Simulation summary

1T-TiS2 (P-3m1) by rev-vdW-DF2 -> mass density 3.30 g/cm³, energy relative to competing phases -18 meV/atom [expt.: density 3.22 g/cm³ (approximate)]
BaZrP2 (Pnma) by DFT (r2SCAN) -> mass density 4.52 g/cm³, cohesive energy E_c 4.99 eV/atom